{"compound": "Ga5Ni(110)", "space_group": "I4/mcm", "system": "non-spin-polarized", "method": "DFT (PBEsol)", "γ_surf [J/m²]": 0.84}
{"compound": "MgFeTi4O10", "space_group": "Amm2", "system": "(011) surface", "method": "DFT (r2SCAN)", "γ_surf [J/m²]": 0.93}
{"compound": "BaTe4O9(001)", "space_group": "C2/c", "method": "DFT (r2SCAN)", "γ_surf [J/m²]": 0.49}
{"compound": "cubic SrZrO3", "space_group": "Pm-3m", "system": "(100) surface", "method": "DFT (r2SCAN)", "γ_surf [J/m²]": 1.18}
{"compound": "matlockite-type calcium fluorochloride(001)", "method": "DFT (r2SCAN)", "γ_surf [J/m²]": 0.15}
{"compound": "ordered Mg0.25Hg0.75S(210)", "space_group": "P-43m", "method": "DFT (r2SCAN)", "γ_surf [J/m²]": 0.33}
{"compound": "AuLi6(010)", "space_group": "Cmcm", "method": "DFT (PBEsol)", "γ_surf [J/m²]": 0.58}
{"compound": "AgSrGe2(110)", "space_group": "Cmcm", "method": "DFT (r2SCAN)", "γ_surf [J/m²]": 0.71}
{"compound": "ScY3O6(11-23)", "space_group": "R-3", "method": "DFT (r2SCAN)", "γ_surf [J/m²]": 1.40}
{"compound": "ordered Cd0.5Zn0.5Te0.5Se0.5(01-15)", "space_group": "R3m", "method": "DFT (r2SCAN)", "remark": "may be polar", "γ_surf [J/m²]": 0.49}
{"compound": "In2Ga4O9", "space_group": "P-3c1", "system": "(01-11) surface", "method": "DFT (r2SCAN)", "γ_surf [J/m²]": 1.40}
{"compound": "In4NiSr(130)", "space_group": "Cmcm", "system": "non-spin-polarized", "method": "DFT (r2SCAN)", "γ_surf [J/m²]": 0.80}
{"compound": "Sc3Se3S(110)", "space_group": "I4132", "method": "DFT (r2SCAN)", "γ_surf [J/m²]": 0.65}
{"compound": "In3AgSr2(0001)", "space_group": "P3m1", "method": "DFT (r2SCAN)", "γ_surf [J/m²]": 0.60}
{"compound": "CsCd4As3", "space_group": "P4/mmm", "system": "(103) surface", "method": "DFT (r2SCAN)", "γ_surf [J/m²]": 0.32}
{"compound": "RhCa3C4(100)", "space_group": "C2/m", "method": "DFT (r2SCAN)", "γ_surf [J/m²]": 0.89}
{"compound": "half-Heusler ZnNiSb(110)", "system": "non-spin-polarized", "method": "DFT (PBEsol)", "γ_surf [J/m²]": 1.11}
{"compound": "Sr2Pt4ZnSi3", "space_group": "P-4m2", "system": "(112) surface", "method": "DFT (r2SCAN)", "γ_surf [J/m²]": 0.92}
{"compound": "SnIn3Li6(102)", "space_group": "P21/m", "method": "DFT (r2SCAN)", "γ_surf [J/m²]": 0.52}
{"compound": "HfCrB4", "space_group": "Cmmm", "system": "(010) surface", "method": "DFT (PBEsol)", "γ_surf [J/m²]": 3.00}
{"compound": "Sn3BiTe4(01-12)", "space_group": "R-3m", "method": "r2SCAN+rVV10", "γ_surf [J/m²]": 0.33}
{"compound": "PdMg4Sr(012)", "space_group": "Pmma", "method": "DFT (r2SCAN)", "γ_surf [J/m²]": 0.77}
{"compound": "ordered In0.75Ga0.25Bi(100)", "space_group": "P-43m", "method": "r2SCAN+rVV10", "γ_surf [J/m²]": 0.46}
{"compound": "Zr4Pt2N", "space_group": "Fd-3m", "system": "(331) surface", "method": "r2SCAN+rVV10", "γ_surf [J/m²]": 2.44}
{"compound": "Mg8In", "space_group": "I4/mmm", "system": "(211) surface", "method": "DFT (r2SCAN)", "γ_surf [J/m²]": 0.73}
{"compound": "Co5Mn2SiB2(310)", "space_group": "P4/mbm", "method": "DFT (r2SCAN)", "γ_surf [J/m²]": 2.59}
{"compound": "NbZr2C(11-2)", "space_group": "C2/m", "method": "DFT (r2SCAN)", "γ_surf [J/m²]": 1.41}
{"compound": "Au2TeSe2(110)", "space_group": "C2/m", "method": "r2SCAN+rVV10", "γ_surf [J/m²]": 0.33}
{"compound": "Fe11VY(013)", "space_group": "Imm2", "method": "DFT (r2SCAN)", "γ_surf [J/m²]": 2.29}
{"compound": "BeHg3Te4(100)", "space_group": "P-43m", "method": "r2SCAN+rVV10", "γ_surf [J/m²]": 0.27}
{"compound": "AgCuZnSiTe4", "space_group": "I-4", "system": "(110) surface", "method": "r2SCAN+rVV10", "γ_surf [J/m²]": 0.59}
{"compound": "Zr3Rh", "space_group": "I-42m", "system": "(321) surface", "method": "DFT (r2SCAN)", "γ_surf [J/m²]": 1.76}